Computed values

crystal	space group	functional	high-frequency dielectric constant	lowest optical phonon frequency at Γ [cm⁻¹]	highest phonon frequency at Γ with the non-analytical term correction [cm⁻¹]
fergusonite YNbO4	C2/c	HSE06	4.22	133	863